Crystal & System & Functional & Remark & E$_{seg}$ relative to a substitutional site in bulk Au (negative if bound) [eV] \\
\hline
S at the Σ11 (113)[1-10] symmetric tilt grain boundary in fcc Au & substituting for Au 1.7 Å from the boundary plane, one solute atom per 0.71 nm² & DFT-r2SCAN & this method missed its lab check & -0.18 \\